{"formula": "zircon-type ZrSiO4", "case": "phosphorus–nitrogen complex (P_Si–N_O), charge +1, Cs symmetry", "xc": "RPBE at r2SCAN's lattice", "mean P–O distance (defect P to 3 O neighbours) [angstrom]": 1.551, "N–P bond length at the defect [angstrom]": 1.627}